α-cristobalite SiO2(101) slab bearing 4.9 single silanols (≡Si-OH) per square nanometer of surface, band of the antisymmetric Hf-Cl stretch of Cl bonded to Hf (the lower in wavenumber of 2 such; one mode per cell) at the reacting site after the step Hf-O-H* + HfCl4 → Hf-O-HfCl3* + HCl (earlier: HfCl4 binds at O-H and loses Cl as HCl, then H2O replaces the grafted group's Cl with OH, releasing HCl (three times)), in-plane cell area of 1.6 nm² by r²SCAN+rVV10 (remark: the product may have lower forms) → mean length of the stretching bonds 2.402 Å, Cartesian force constant between the bond's two atoms (along the bond) 9.9 eV/Å²
otherwise H-passivated Si(001)-(2×1) surface, band of the Si-H stretch of SiH2 bonded to Cl and Ge (2 modes per cell) at the reacting site after the step SiH2Cl2(g) → SiH2Cl* + Cl* (at neighbouring atoms of two dimers in one row (bare Ge and bare Ge)), in-plane cell area of 2.4 nm² by GGA-PBEsol (remark: the product may have lower forms) → mean length of the stretching bonds 1.499 Å